First-principles data

We ran rVV10 on the Bi_Se defect in cubic palladium diselenide (sublattice concentration 1/16) and found that its density of electronic states g(E) within roughly 0.4 eV on either side of the Fermi level is 0.565 states/eV per atom.
We ran DFT-PBE on the (0 0 1) face of orthorhombic palladium monosilicide (6.2 Å slab) and found that its surface energy is 1.48 J/m^2.